DFT results

compound, case, functional, remark, result
reaction Ru(CH2CHCHCH2)(PhEt)* → Ru(cyclo[C(CH2CH2)CHCHCHCHCH])(CH2CHCHCH2)* + H* on Ru(10-15) precovered with 11.8 H per nm², "1.69 nm² cell, PhEt: ethylbenzene", RPBE//rev-vdW-DF2, -, "apparent activation barrier, referenced to the gas-phase reactant 1.55 eV"
"loss of one O atom from adsorbed MoOCl4 to the Mo(321) surface, leaving MoCl4* and O*, at a chlorine precoverage of 7.2 atoms per nm²", surface cell area 1.11 nm², r2SCAN+rVV10//rev-vdW-DF2, "the same calculation in rev-vdW-DF2 missed its lab check on clean surfaces' barriers; the layer rearranges into a higher form than its reference, and a lower one may exist; any barrier to entering the layer is left out; further bonds break past the saddle", "apparent activation barrier, referenced to the gas-phase reactant -3.41 eV"
Cl loss from SiCl4* to give SiCl3* and Cl* on the Si-terminated (10-12) facet of TaSi2 already carrying 6.5 I adatoms per nm², surface cell area 1.53 nm², rev-vdW-DF2, "this method missed its lab check on clean surfaces' barriers; the barrier may be too high, as the path starts above the reactants' lowest state; the surface itself rearranges; the layer rearranges into a higher form than its reference, and a lower one may exist; the search may have missed a lower arrangement of the layer; DFT didn't follow the whole path", "apparent activation barrier, referenced to the gas-phase reactant 2.54 eV; difference in gas-referenced transition-state energy between the covered and clean surfaces (covered − clean) 2.46 eV"
"SiHCl3* dissociation to SiHCl2* and Cl* on N(CH3)2-precovered (3.7 nm⁻²), Si-terminated C54-TiSi2(111)", surface cell area 1.36 nm², RPBE//rev-vdW-DF2, "the barrier may be too high, as the path starts above the reactants' lowest state; the surface itself rearranges; only an estimate, as no saddle converged", "apparent activation barrier, referenced to the gas-phase reactant 2.67 eV"
SiHCl3* dissociation to SiCl3* and H* on the Ni/Si-terminated NiSi(111) surface at a preadsorbed CO coverage of 8.6 nm⁻², surface cell area 1.16 nm², RPBE//rev-vdW-DF2, the surface itself rearranges, "apparent activation barrier, referenced to the gas-phase reactant 3.25 eV; difference in gas-referenced transition-state energy between the covered and clean surfaces (covered − clean) 2.53 eV"
the reaction Al(CH3CH(CH2)CH3)3* → Al(CH3CH(CH2)CH3)2* + CH3CH(CH2)CH3* on Al/Ni-terminated NiAl(110) precovered with 6.1 Cl per nm², 1.64 nm² cell, RPBE//rev-vdW-DF2, "the saddle has no imaginary mode on a rigid slab; the layer rearranges into a higher form than its reference, and a lower one may exist; the search may have missed a lower arrangement of the layer; the saddle is mainly another motion than the bond's breaking", "apparent activation barrier, referenced to the gas-phase reactant 1.76 eV"
elementary step (CH3)2NNH2* → N(CH3)2* + NH2* over Ir(111) in the presence of 2.9 preadsorbed CH2CHCH2 species per nm², surface cell area 1.03 nm², optB88-vdW//rev-vdW-DF2, "the same calculation in rev-vdW-DF2 missed its lab check on clean surfaces' barriers; the layer rearranges into a higher form than its reference, and a lower one may exist; any barrier to entering the layer is left out", "apparent activation barrier, referenced to the gas-phase reactant -0.83 eV"
the reaction SiH2Cl2* → SiHCl2* + H* on Si-terminated IrSi(011) (axes b < a < c) precovered with 7.6 Si per nm², 1.57 nm² cell, RPBE//rev-vdW-DF2, -, "apparent activation barrier, referenced to the gas-phase reactant 0.54 eV; difference in gas-referenced transition-state energy between the covered and clean surfaces (covered − clean) 0.17 eV"
the reaction Rh(acac)(CO)2* → Rh(acac)(CO)* + CO* on Rh(211) precovered with 1.7 acac per nm², "1.78 nm² cell, acac: acetylacetonate", r2SCAN+rVV10//rev-vdW-DF2, the same calculation in rev-vdW-DF2 missed its lab check on clean surfaces' barriers; any barrier to entering the layer is left out; the slab's lower magnetic state isn't used, "apparent activation barrier, referenced to the gas-phase reactant -3.23 eV"
the reaction Zn(C2H5)(acac)* → Zn(C2H5)* + acac* on Pt(111), acac: acetylacetonate, rev-vdW-DF2, this method missed its lab check, "apparent activation barrier, referenced to the gas-phase reactant -1.83 eV"
"Al(C2H5)3(ads) → Al(C2H5)2(ads) + C2H5(ads) on RuAl(100) (Al termination, F precoverage 11.2 nm⁻²)", surface cell area 1.07 nm², RPBE//rev-vdW-DF2, "the layer rearranges into a higher form than its reference, and a lower one may exist; any barrier to entering the layer is left out", "apparent activation barrier, referenced to the gas-phase reactant -0.11 eV"
the reaction MoF6* → MoF5* + F* on Si-terminated Mo3Si(110) precovered with 14.8 H per nm², 1.35 nm² cell, r2SCAN+rVV10//rev-vdW-DF2, the same calculation in rev-vdW-DF2 missed its lab check on clean surfaces' barriers; any barrier to entering the layer is left out, "apparent activation barrier, referenced to the gas-phase reactant -2.22 eV"
the reaction SiH2I2* → SiHI2* + H* on Ru/Si-terminated CsCl-type RuSi(110) precovered with 12.3 O per nm², 0.97 nm² cell, RPBE//rev-vdW-DF2, the layer has a lower arrangement that the search missed; the surface itself rearranges; counts from the reactant's rearranged layer; the search may have missed a lower arrangement of the layer; may include a further rebuilding of the surface, "apparent activation barrier, referenced to the gas-phase reactant 1.64 eV"
reaction Co(iPr-dad)2* → Co(CH3CH(CH3)NCHCNCH(CH3)CH3)(iPr-dad)* + H* on Co/Si-terminated CoSi(100) precovered with 0.6 iPr-dad per nm², "1.56 nm² cell, iPr-dad: 1,4-diisopropyl-1,4-diazabutadiene", r2SCAN+rVV10//rev-vdW-DF2, the same calculation in rev-vdW-DF2 missed its lab check on clean surfaces' barriers; the energy of spin polarization is rev-vdW-DF2's; any barrier to entering the layer is left out; the slab's lower magnetic state isn't used, "apparent activation barrier, referenced to the gas-phase reactant -0.89 eV"
SiHCl2–Cl bond-breaking step SiHCl3* → SiHCl2* + Cl* on Si-terminated t-WSi2(112) with 4.8 CH3 nm⁻² preadsorbed, surface cell area 1.24 nm², RPBE//rev-vdW-DF2, "the barrier may be too high, as the path starts above the reactants' lowest state; the layer rearranges into a higher form than its reference, and a lower one may exist", "apparent activation barrier, referenced to the gas-phase reactant 2.81 eV; difference in gas-referenced transition-state energy between the covered and clean surfaces (covered − clean) 1.91 eV"
the reaction AlH3(N(CH3)3)* → AlH3* + N(CH3)3* on Al/Sc-terminated Al3Sc(111) precovered with 2.5 acac per nm², "2.03 nm² cell, acac: acetylacetonate", optB88-vdW//rev-vdW-DF2, "the same calculation in rev-vdW-DF2 missed its lab check on clean surfaces' barriers; the barrier may be too high, as the path starts above the reactants' lowest state", "apparent activation barrier, referenced to the gas-phase reactant 0.40 eV"